Computed values

We ran DD-PBE0 on HSE06 geometries on N on O's site next to interstitial H in MgO (space group Fm-3m) (charge -1, spin 1/2, about Cs symmetry, nucleus: O with 1 H at 1.92 Å and 6 Mg at 2.04 to 2.25 Å, 1.92 Å from the atom with the most spin) (remark: this charge is never the stable one) and found that its ¹⁷O Fermi contact term is -91.2 MHz, its ¹⁷O dipolar hyperfine coupling T (A∥ = a_iso + 2T) is -19.1 MHz, its eQV_zz/h at the ¹⁷O nucleus is -0.34 MHz and its N↑ − N↓ in the atom's Voronoi cell is 0.112 electrons. We ran RPBE//rev-vdW-DF2 on the reaction Co(acac)3* → Co(CH3C(O)CHC(CH2)O)(acac)2* + H* on Si-terminated CoSi2(111) precovered with 2.0 N(CH3)2 per nm² (1.49 nm² cell, acac: acetylacetonate) (remark: the reactant is unbound in this method, so this means little) and found that its intrinsic activation energy of the surface step, from the adsorbed reactant is 2.84 eV. When an O atom (bonded to 2 In and 1 Zn at 1.90 to 2.14 Å) in amorphous 10:1:1 indium-gallium-zinc oxide (sample 5, generated by quenching, no defect introduced) is calculated with LAK on r2SCAN geometries (remark: such values missed their lab check; a learned potential made the glass), the oxygen-17 quadrupolar coupling C_Q is -5.61 MHz. We ran r2SCAN+rVV10 on perovskite-phase BaTiO3 with Sr occupying 1 of the Ba sites and Hf occupying 1 of the Ti sites in 8 formula units (one quasi-random atomic arrangement, vanishing stress tensor, symmetry R3m, pseudo-cubic axes a, b, c from shortest to longest) (remark: not checked against measurements; the cell is polar, so this may be a frozen ferroelectric's response; includes local shifts around the defects) and found that its P_ion (formal charges) is 20.4 μC cm⁻². We ran DFT-r2SCAN on an additional N atom in a-Ti35Si22N43 (in one cell, at the most stable site, with nearby atoms Si 1.73, Ti 2.03, Ti 2.06, Ti 2.28, Ti 2.31 Å away) (remark: a learned potential made the glass) and found that its Bader charge on N is -1.94 e, its N partial volume (approx.) is 5.4 Å³ and its maximum host-atom displacement (Si atom) is 0.83 angstrom. We ran DFT-HSE06 on a pair made of a lanthanum-on-aluminum substitution and a vacancy on the oxygen sublattice in alpha-Al2O3 (space group R-3c, No. 167) (spin magnetic moments of 1 and 0 μB in charge states -1 and -2, respectively) (remark: the spin is unsure; such energies were too low in their lab check) and found that its vertical defect-to-conduction-band transition energy, initial charge -2 is 1.37 eV and its vertical luminescence energy for valence-band hole capture, initial defect charge -2 is 6.75 eV. We ran RPBE//rev-vdW-DF2 on the reaction SiBr2Cl2* → SiBr2Cl* + Cl* on Si-terminated ZrSi2(021) (axes c < a < b) (remark: DFT didn't follow the whole path) and found that its transition-state energy relative to the gas-phase reactant is 0.86 eV. We ran r2SCAN + Landauer transport on Mn-for-Al substitution at the Σ7 [-111] (321) symmetrical tilt GB of RuAl (CsCl prototype) (solute coverage 1.0 atoms/nm²) (remark: this method missed its lab check on pure metals' clean boundaries; the solute hardly binds there; the solute's site lies off the boundary plane; what a magnetic solute adds depends strongly on the functional; may not be converged) and found that its added area-specific resistance vs. the undoped boundary is 0.18 fΩ m², its RA is 1.30 fΩ m², its average electron reflection coefficient is 64.1 % and its G/A (Landauer) is 0.4913 ×10¹⁵ S/m².